When a surface O atom (bonded to H, and to C of the adsorbate; accepting an H bond from O, donating an H bond to O; 0.5 Å above the adsorbate-free surface's top heavy atom) beside reacted CF2 (turned into CHF2O (with OH from the slab, on Si)) on silanol-terminated SiO₂ (α-cristobalite, (101) face) with 4.9 single ≡Si–OH sites per nm² (coverage 0.61 per nm²) is calculated with HSE06 ΔSCF on r2SCAN+rVV10 geometries (remark: its lab check passed, but had no case like this; other products may be lower), the BE(O 1s) relative to E_vac of the surface prior to adsorption (single-line experimental calibration) is 539.07 eV and the XPS chemical shift of O 1s from the substrate component is 1.12 eV.
When a surface O atom (bonded to H and 2 Hf; 0.3 Å below the adsorbate-free surface's top heavy atom) beside intact adsorbed O3 on monoclinic HfO₂(-111) hydroxylated to 2.3 bridged and 2.3 terminal OH groups/nm² (coverage 0.76 per nm²) is calculated with r2SCAN ΔSCF on r2SCAN+rVV10 geometries (remark: its lab check passed, but had no case like this), the BE(O 1s) relative to E_vac of the surface prior to adsorption (single-line experimental calibration) is 536.30 eV, the XPS chemical shift of O 1s from the substrate component is 1.09 eV, the O 1s BE shift from the substrate line (initial-state part only) is 0.13 eV and the relaxation contribution to the O 1s chemical shift with respect to the substrate peak is 0.96 eV.
When the mean line of the regular O atoms inside the amorphous SiO2 in a stack of SiO₂/Si(110) stack is calculated with PBEsol ΔSCF on HSE06 geometries (remark: one small model of the interface), the O 1s binding energy relative to the Si valence band maximum, calibrated to one experimental peak is 532.55 eV.
We ran RPBE ΔSCF on r2SCAN+rVV10 geometries on an O atom (bonded to C and Al, and to Al of the surface) of intact adsorbed AlMe2(OiPr) on bare NiAl (110) substrate (coverage 1.08 per nm²) (remark: its lab check passed, but had no case like this) and found that its EB(O 1s) (EF = 0, calibrated to one experimental line) is 531.51 eV.
We ran HSE06 ΔSCF on r2SCAN+rVV10 geometries on an O atom (bonded to H and C) of gaseous 2,2,2-trifluoroethanol (CF3CH2OH) (isolated molecule) and found that its EB(O 1s) (E_vac = 0, calibrated to one experimental line) is 539.89 eV and its oxygen 1s core-electron binding energy shift (ΔCEBE) from O bonded to 2 H in gaseous H₂O is -0.01 eV.
We ran HSE06 ΔSCF on r2SCAN+rVV10 geometries on an O atom (bonded to C) of gaseous trifluoroacetic acid (CF3COOH) (isolated molecule) and found that its EB(O 1s) (E_vac = 0, calibrated to one experimental line) is 539.50 eV and its oxygen 1s core-electron binding energy shift (ΔCEBE) from O bonded to 2 H in gaseous H₂O is -0.40 eV.
When an O atom (bonded to 2 H, and to Cu of the surface) of intact adsorbed H2O on Cu(111) (clean surface) (coverage 1.14 per nm²) is calculated with r2SCAN ΔSCF on r2SCAN+rVV10 geometries, the EB(O 1s) (EF = 0, calibrated to one experimental line) is 533.23 eV.
We ran r2SCAN ΔSCF on r2SCAN+rVV10 geometries on a surface O atom (bonded to 3 Al, and to Al of the adsorbate; 0.2 Å below the adsorbate-free surface's top heavy atom; one of 3 alike) beside intact adsorbed AlMe3 on bare, unpassivated (0001) surface of the α polymorph of Al₂O₃ (coverage 0.73 per nm²) (remark: its lab check passed, but had no case like this; at best metastable, as a reacted form is lower) and found that its BE(O 1s) relative to E_vac of the surface prior to adsorption (single-line experimental calibration) is 536.25 eV, its XPS chemical shift of O 1s from the substrate component is 0.91 eV, its O 1s BE shift from the substrate line (initial-state part only) is 0.62 eV and its relaxation contribution to the O 1s chemical shift with respect to the substrate peak is 0.29 eV.
When an O atom (bonded to H and C, and to Ir of the surface) of intact adsorbed hexafluoroacetylacetone (enol) on Ir(111), with a quarter layer of O in fcc hollows (2×2) (coverage 0.98 per nm²) is calculated with r2SCAN ΔSCF on r2SCAN+rVV10 geometries (remark: its lab check passed, but had no case like this; a bond of the surface opens), the EB(O 1s) (EF = 0, calibrated to one experimental line) is 532.64 eV.
When a surface O atom (bonded to Sn, and to Mo of the adsorbate; 0.1 Å above the adsorbate-free surface's top heavy atom) beside the adsorbed product of the step O-H* + MoO2Cl2 → O-MoO2Cl* + HCl on hydroxylated rutile SnO2(110), with 4.7 terminal OH and 4.7 bridging OH per nm² (coverage 0.78 per nm²) is calculated with PBEsol ΔSCF on r2SCAN+rVV10 geometries (remark: its lab check passed, but had no case like this; the product may have lower forms), the BE(O 1s) relative to E_vac of the surface prior to adsorption (single-line experimental calibration) is 536.04 eV and the XPS chemical shift of O 1s from the substrate component is 0.10 eV.
When an O atom (bonded to C and Ti; accepting an H bond from N; one of 4 alike) of intact adsorbed Ti(OiPr)4 on β-Si3N4(0001) with 6.0 NH2 and 6.0 NH per nm² (coverage 0.67 per nm²) is calculated with r2SCAN ΔSCF on r2SCAN+rVV10 geometries (remark: its lab check passed, but had no case like this), the BE(O 1s) relative to E_vac of the surface prior to adsorption (single-line experimental calibration) is 534.85 eV.
We ran r2SCAN ΔSCF on r2SCAN+rVV10 geometries on a surface O atom (bonded to 2 Ti, and to Mo of the adsorbate; level with the adsorbate-free surface's top heavy atom; one of 2 alike) beside the adsorbed product of the step MoO2Cl2 → MoO2Cl* + Cl* on bare rutile TiO2(110) (coverage 0.87 per nm²) (remark: its lab check passed, but had no case like this; the product may have lower forms) and found that its BE(O 1s) relative to E_vac of the surface prior to adsorption (single-line experimental calibration) is 535.98 eV, its XPS chemical shift of O 1s from the substrate component is -0.08 eV, its O 1s BE shift from the substrate line (initial-state part only) is -0.10 eV and its relaxation contribution to the O 1s chemical shift with respect to the substrate peak is 0.02 eV.